r2SCAN with semicore states predicts that an O atom (bonded to 2 In and 2 Zn at 2.00 to 2.18 Å) in a-InGaZnO (In:Ga:Zn = 5:1:3) (defect-free, quenched sample 1) (remark: such values missed their lab check; a learned potential made the glass) has a C_Q (e²qQ/h) of ¹⁷O of 1.02 MHz.